DFT results

With HSE06@PBE, we obtain for a two-dimensional structure of monoclinic ZrHf2S4Te2 (space group #12) (1 layer) an ionisation energy of 5.98 eV.